| Crystal | Space group | System | Functional | Remark | Result |
|---|---|---|---|---|---|
| Hf5C4N | R-3m, #166 | - | r2SCAN | - | density of states within about 0.2 eV of the Fermi level 0.137 states/eV per atom |
| Zn3RuY3Ge2 | P-62m, #189 | - | PET-MAD-S 1.6 (machine-learned potential) | without LO-TO splitting | highest zone-center phonon frequency 206 cm-1 |
| ZrHfMg2N4 | P2/m, #10 | - | PBEsol | - | formation energy -1.5 eV/atom |
| NpN2 | Fm-3m, #225 | - | r2SCAN | - | calculated band gap 0.0 eV |
| WIn3Sc3O12 | R3, #146 | - | PBEsol | - | volume 12 Å³/atom |
| Ni6Pd5Co | Pmm2, #25 | - | EAM (force field) | - | volume 13 Å³/atom |
| ZnLiKO2 | C2/m, #12 | [001] axis strained uniaxially by +1.2% | PBEsol | - | calculated smallest direct gap 2.316 eV |
| ZnCuCsSe2 | Cmme, #67 | - | r2SCAN+D4 | - | mean electron effective mass 0.40 m_e |
| Cu2Ti2GeSiSb2 | P-4m2, #115 | - | PET-OMat-S (machine-learned potential) | - | elastic constant C44 44.61 GPa; Poisson's ratio (Hill average) 0.326; longitudinal speed of sound in a polycrystal 4.615 km/s; transverse speed of sound in a polycrystal 2.347 km/s; elastic Debye temperature 304.1 K |
| Cr3Si-type RhNb3 | - | - | PET-OMat-S (machine-learned potential) | - | formation energy -0.3 eV/atom |
| MnNi2As | P4/mmm | -0.8% biaxial strain in the (001) plane | PET-OMat-S (machine-learned potential) | - | volume 12 Å³/atom |
| AlInAsSb | P2_1/m, #11 | using the InAlPSb cell parameters | PBEsol | - | density of states within about 0.2 eV of the Fermi level 0.353 states/eV per atom |
| InSiTe3 | P-31m | +1% biaxial strain in the (0001) plane | HSE06+D3 | - | strain normal to the (0001) plane -0.543 % |
| AgY2Ge6 | Amm2, #38 | - | SevenNet-l3i5 (machine-learned potential) | without LO-TO splitting | highest zone-center phonon frequency 221 cm-1 |
| W3TiHf2C2 | P3m1, #156 | - | vdW-DF-cx | - | density of states within about 0.2 eV of the Fermi level 0.948 states/eV per atom |
| Pd5Co2Sn | I4/mmm | - | r2SCAN | - | net magnetic moment 0.6 μB/atom |
| NbBi2KO6 | C2/m, #12 | - | r2SCAN50 | - | calculated band gap 6.8 eV |
| CsNaCd2Sb2 | P-3m1 | - | HSE06 | - | calculated band gap 0.4 eV |
| Zn2PdMgTi8 | I4/mmm, #139 | - | PBEsol | - | volume 16 Å³/atom |
| PtNi6Au | P4/mmm | - | PET-OMat-S (machine-learned potential) | - | volume 12 Å³/atom |
| UCu4O5 | I4/m, #87 | - | LDA | - | calculated band gap 0.5 eV |
| CH4 (methane) | I-43m, #217 | - | LDA | - | volume 7 Å³/atom |
| V5S2 | I4/mmm, #139 | - | RPA@r2SCAN | - | formation energy -0.6 eV/atom |
| Ni2Co3Fe3 | P4mm, #99 | - | MACE-MPA-0 (machine-learned potential) | - | formation energy 0.0 eV/atom |
| CdSc2O4 | P-42m | - | DD-r2SCANH | - | calculated smallest direct gap 5.526 eV |
| TiZrSc6O2 | Cm, #8 | - | PBEsol | - | elastic Debye temperature 444.2 K |
| Cs6OS2 | P-3m1, #164 | 0.5 GPa | DD-r2SCANH | - | calculated smallest direct gap 4.058 eV; median energy of the optical transitions 8.296 eV |
| CaNiO3 | Pm-3m | - | HSE12s | - | calculated band gap 0.0 eV |
| ScAl3O6 | R-3, #148 | - | TASK | doubtful | hole mass (harmonic mean over directions) 3.742 m_e |
| CuV2Ti | P4mm, #99 | - | MS-B86bl | - | density of states within about 0.2 eV of the Fermi level 1.142 states/eV per atom; mean Fermi velocity 2.529 10⁵ m/s |
| Pb2Pd4Mg3 | P-3m1, #164 | - | HSE06 | - | calculated band gap 0.0 eV |
| Ba4SrO5 | I4/m | - | PBEsol | - | static dielectric constant 89 |